| crystal | symmetry | functional | remark | hole mass (harmonic mean over directions) [m_e] |
|---|---|---|---|---|
| K2Na2SnO4 (potassium sodium tin oxide) | C2/m | DFT (PBEsol) | doubtful | 1.380 |
| Ca2MgAl2Se6 (calcium magnesium aluminum selenide) | P1 | rSCAN | - | 1.793 |